DFT results

schafarzikite (FeSb₂O₄) was studied in LAK (remark: in its own antiferromagnetic order), where its magnetization M equals 0.00 μB/atom. Within revPBE, monoclinic manganese phosphorus trisulfide (MnPS₃) in C2/m, monoclinic (remark: it relaxed far from the starting structure; in its own antiferromagnetic order) is found to have a magnetization M of 0.00 μB/atom. Within revPBE+D3, pyrophanite (MnTiO3) in R-3 (remark: D3 may have made this false; in its own antiferromagnetic order) is found to have a magnetization M of 0.00 μB/atom. Within MS2, brownmillerite Co₂Sr₂O₅ in Ima2, orthorhombic is found to have a magnetization M of 0.22 μB/atom. Ba2Cu3O4Cl2 in I4/mmm was studied in PBE0, where its magnetization M equals 0.09 μB/atom. Within r2SCAN meta-GGA, CeAl2 in Fd-3m is found to have a magnetization M of 0.39 μB/atom. monoclinic molybdenum pentafluoride (MoF₅) in C2/m, monoclinic was studied in DFT (PBE) (remark: it relaxed far from the starting structure), where its magnetization M equals 0.00 μB/atom. monoclinic chromium(II) sulfide was studied in rVV10 (remark: in its own antiferromagnetic order), where its magnetization M equals 0.00 μB/atom. Within MS2, orthorhombic nickel sulfate (NiSO₄) in Cmcm, orthorhombic (remark: in its own antiferromagnetic order) is found to have a magnetization M of 0.00 μB/atom. cubic Mn₅Si₃O₁₂ in Ia3̄d, cubic was studied in DFT (PBEsol) (remark: in its own antiferromagnetic order), where its magnetization M equals 0.00 μB/atom. rock-salt europium sulfide was studied in vdW-DF2, where its magnetization M equals 3.50 μB/atom. Measurements on EuS (Fm-3m) find a saturation moment per atom of 3.45 μB. theta-Al₁₃Fe₄ was studied in HSE06 hybrid DFT, where its magnetization M equals 0.00 μB/atom.